{"formula": "Sc2HfPt3Ge3", "sg": "Amm2", "xc": "r2SCAN meta-GGA", "Re εr at 633 nm wavelength": 6.9, "imaginary part of the relative permittivity at 633 nm": 16}
{"formula": "La2Pd4SnP3", "sg": "P-4m2", "xc": "r2SCAN meta-GGA", "Re εr at 633 nm wavelength": 3.8, "imaginary part of the relative permittivity at 633 nm": 15}